Simulation summary

At the rev-vdW-DF2 level, Mg2B (P-3m1, no. 164) (remark: doubtful: it includes the strain energy of another functional's geometry) shows an enthalpy of formation of -0.05 eV per atom.